Computed values

Q: What does r²SCAN give for CaFe2Ge2 (space group C2/m)?
A: The mean atomic volume is 17.1 Å³ per atom.

Q: What does r2SCAN+rVV10 give for RhZn<sub>3</sub>As<sub>3</sub> (space group P2<sub>1</sub>/m, No. 11)?
A: The theoretical density is 6.69 g/cm3, the formation energy ΔE<sub>cp</sub> relative to the most competing phases is 96 meV atom⁻¹, the E<sub>coh</sub> per atom is 3.12 eV/atom and the density of states at the Fermi energy is 0.18 per eV per atom.

Task: estimate the r2SCAN, by a search for non-collinear orders result for Mg<sub>8</sub>Fe<sub>2</sub>O<sub>11</sub> (space group C222, No. 21).
Answer: net magnetic moment (non-collinear calculation) 0.00 μB per formula unit

Q: What does r²SCAN give for a Rh<sub>7</sub>IrAl<sub>8</sub>(01-12) slab (space group R3m, No. 160)?
A: The surface energy per unit area is 1.76 J m-2.